r²SCAN run on orthorhombic ZrMo2O8, uniaxially strained by -1% along [001] finished: strain energy Es = 0.580 meV/atom, uniaxial stress (tension positive) = -0.888 GPa
PBEsol run on Mg4RhCu (No. 97), +2.25% shear, axes [110] and [001] finished: wavenumber of the lowest-lying optical phonon at the Brillouin zone centre (negative if imaginary) = 105.6 cm^-1
MACE-MPA-0 (machine-learned potential) run on D022 TaAl3 (No. 139), -1% isotropic strain within the (001) plane finished: strain energy Es = 3.728 meV/atom, mean biaxial stress (tension positive) = -4.000 GPa
r²SCAN run on NaLiAu2F8 (No. 12), +1.2% isotropic strain within the (001) plane finished: wavenumber of the lowest-lying optical phonon at the Brillouin zone centre (negative if imaginary) = -53.96 cm^-1
SevenNet-0 (machine-learned potential) run on WAgNi4 (No. 216) finished: cell volume per atom = 12.6 Å³/atom
WC run on infinite-layer CaCuO2, +0.8% isotropic strain within the (110) plane finished: density of electronic states g(E) within roughly 0.2 eV on either side of the Fermi level = 0.177 states/eV per atom, ⟨vF⟩ = 6.666 10⁵ m/s, strain energy Es = 1.219 meV/atom, mean biaxial stress (tension positive) = 2.078 GPa
HSE06 run on ScSn (No. 63) finished: density of electronic states g(E) within roughly 0.2 eV on either side of the Fermi level = 0.440 states/eV per atom, ⟨vF⟩ = 5.611 10⁵ m/s
PBEsol run on Y3PdAl3Si2 (No. 189) finished: theoretical bandgap energy = 0.00 eV